Computed values

The Y_Zr-H_i complex in ordered Hf0.5Zr0.5O2 in Pc, #7 (N↑ − N↓ equivalent to 1 μB at q = -1 and 0 μB at q = -2, higher-lying local minimum at q = -1) was studied in HISS (remark: one charge is never the lowest (negative U); such barriers missed their lab check, and real ones can be far lower), where its classical electron trapping barrier from configuration-coordinate potential energy curves, defect charge -1 before capture equals 0.07 eV and its Marcus barrier for conduction-band electron capture by the -1 charge state equals 0.15 eV. The Pt_Si-S_Si complex in Si (total magnetic moment 0 μB for q = +2 and 1 μB for q = +1) was studied in HISS (remark: from an extrapolated curve; such barriers missed their lab check, and real ones can be far lower), where its classical electron trapping barrier from configuration-coordinate potential energy curves, defect charge +2 before capture equals 1.42 eV. Within DD-r²SCAN, the C_Si-V_Si complex in 4H-SiC (hh configuration (hexagonal Si site + hexagonal Si site), total magnetic moment 1 μB for q = +1 and 0 μB for q = 0) (remark: the same atoms are lower as another defect; may be a broken-symmetry spin state; the spin is unsure; such barriers missed their lab check, and real ones can be far lower) is found to have a ΔE_b for hole capture, q = 0 (classical, from potential energy curves along the configuration coordinate) of 0.00 eV. Within DD-r²SCAN, C on O's site in monoclinic ZrO2 in P21/c (on the O site with 3 Zr neighbours at a mean 2.09 Å, net spin 2 μB at charge +2 and 1 μB at charge +1, in a metastable form at charge +2) (remark: one charge is never the lowest (negative U); such barriers missed their lab check, and real ones can be far lower) is found to have a classical electron trapping barrier from configuration-coordinate potential energy curves, defect charge +2 before capture of 1.06 eV and a Marcus barrier for conduction-band electron capture by the +2 charge state of 0.83 eV.